{"formula": "chalcopyrite CuAlSe2", "sg": "I-42d", "xc": "Boltzmann equation in r2SCAN", "Wigner coherence term as a fraction of the total lattice thermal conductivity at 300 K (r2SCAN, Boltzmann transport) [%]": 1.96, "max-to-min anisotropy ratio of the phonon thermal conductivity at 300 K from r²SCAN BTE calculations": 1.09, "r2SCAN BTE phonon thermal conductivity κph in the direction of poorest heat conduction at 300 K [W m-1 K-1]": 5.56, "mean relative spectral width of the phonon modes at 300 K from Boltzmann transport theory at the r²SCAN level [%]": 1.75, "r2SCAN BTE lattice thermal conductivity at 300 K, averaged over x, y and z [W m-1 K-1]": 5.72}
{"formula": "CdTi₂C MAX phase", "xc": "GGA-PBEsol", "V/N [Å³/atom]": 14.5}
{"formula": "ScTiO", "sg": "P4/nmm", "case": "(001) surface", "xc": "r²SCAN", "surface energy per unit area [J/m²]": 1.15}
{"formula": "Cs2ZnBr4", "sg": "Pnma", "xc": "r²SCAN", "modulus of rigidity [GPa]": 5, "Young's modulus E [GPa]": 14}